We ran DFT (r2SCAN) on Pb2Sc6N3S2 (R-3m) and found that its magnetic moment is 0.0 μB per atom.

When interstitial He in Ca2Ta4C5 (P-3m1) is calculated with DFT (r2SCAN) (remark: in a cell of 33 atoms), the binding energy for single-He insertion is -1.26 eV and the ΔV_rel(He_i) is 5.9 Å3.

When Bi2Mg14Th2O21 (C2/m, monoclinic) is calculated with r2SCAN+U, the mean atomic volume is 11 A^3/atom.

When a (001) slab of PbBi6O4(PO4)4 (P-1, triclinic) (against: InP) is calculated with HSE06, as a correction to r2SCAN (remark: about 0.9 eV less on a face of like energy), the ionisation energy calculated with HSE06 is 7.27 eV and the EA (HSE06) is 2.57 eV.